We ran DFT (PBEsol) on MgCdZn2Te4 (R3m) and found that its enthalpy of formation is -0.48 eV per atom.